* TiNbV₄ in F4̄3m: PET-OMat-S (machine-learned potential) (remark: without LO-TO splitting) top optical phonon 321 cm-1
* Ga₂PSb in C2/m: DFT-LDA density of states within about 0.2 eV of the Fermi level 0.408 states/eV per atom, mean Fermi velocity 9.676 10⁵ m/s
* Mg₂AsP₇ in P1, (001) in-plane biaxial strain of +2%, no out-of-plane cell relaxation: TASK calculated smallest direct gap 1.274 eV
* MgTiRhGa in F4̄3m: DFT (PBEsol) (remark: without LO-TO splitting) top optical phonon 342 cm-1
* NbTiC₂ in Pmmn: DFT (PBEsol) energy of formation -0.81 eV/atom
* Pt₂Rh₃Au₄ in Fmm2: PET-OMat-S (machine-learned potential) bulk modulus 179 GPa
* MgCd₂HgS₄ in Pm: r²SCAN+D4 lowest optical phonon at the zone centre (negative if imaginary) 27.85 cm⁻¹, mean electronic relative permittivity 5.465, long-wavelength refractive index (mean over directions) 2.338
* Cd₄HgSSe₄ in R3m, (0001) in-plane biaxial strain of -0.8%: HSE06 hybrid DFT strain normal to the (0001) plane 0.675 %
* AuPS₂ in Pm, (100) in-plane biaxial strain of +2%: DD-r²SCANH calculated smallest direct gap 1.832 eV
* MgPb₄Se₃S₂ in Immm: r2SCAN meta-GGA hole mass (harmonic mean over directions) 0.193 m_e, highest zone-centre vibration of the computed cell 217.7 cm⁻¹
* AgSc₂Au in Fm3̄m: DFT (PBEsol) volume 19.1 Å³/atom
* LaNiO2 in P4/mmm, -1% biaxial strain in the (100) plane: PBEsol+DMFT (remark: doubtful: the differences between the cells may be largely numerical noise or rounding) mass enhancement of the quasiparticles 10.15
* TiVRu₂Si₄ in P4/mmm: HSE06 hybrid DFT shear modulus (Hill average) 22.74 GPa, Young's modulus (Hill average) 65.93 GPa, elastic constant C11 288.7 GPa, elastic constant C12 217.7 GPa, elastic constant C13 148.6 GPa, elastic constant C33 356.9 GPa
* CaHfNbIr2 in I-4m2: DFT-LDA (remark: doubtful: it includes the strain energy of another functional's geometry) energy of formation -0.55 eV/atom
* Rb3ScCl6 in R-3: PET-OMat-S (machine-learned potential) bulk modulus 14 GPa
* BaScF₅ in P4/mmm: r2SCAN meta-GGA density 5.097 g/cm³, mean distance to the nearest neighbour 2.307 Å, lattice constant a 3.690 Å, lattice constant c 6.635 Å, mean distance from the Sc site to its 8 nearest neighbours 2.186 Å
* Ca₃S₂Se in P3̄m1, (101̄0) in-plane biaxial strain of -1.2%: r²SCANh calculated band gap 3.12 eV
* BTe in P3̄m1: r²SCAN+rVV10 volume 21.2 Å³/atom
* RbKCaH₄ in I4mm, shear strain of +1.8% between the [001] and [100] directions: DFT (PBEsol) static permittivity 12.9
* Ag₄CuAu₃Sb₄ in I4̄2m: DFT (PBEsol) density of states within about 0.4 eV of the Fermi level 0.306 states/eV per atom, shear modulus (Hill average) 16.32 GPa, Young's modulus (Hill average) 46.27 GPa, highest zone-centre vibration of the computed cell 159.6 cm⁻¹, energy of mixing from AgCuSb and AgAuSb in the P4/nmm structure 5.028 meV/atom, Poisson's ratio (Hill average) 0.418
* B2 RhIn: DFT-LDA density of states within about 0.2 eV of the Fermi level 0.612 states/eV per atom, mean Fermi velocity 4.020 10⁵ m/s
* NaAgTe in Cmme: DFT-LDA calculated band gap 1.65 eV
* TaNbMo₂C₃ in R3m: r2SCAN meta-GGA phonon-limited resistivity at 300 K 62.9 μΩ cm
* RhIr₂Mg₃ in P4/mmm: MACE-MPA-0 (machine-learned potential) energy of formation -0.34 eV/atom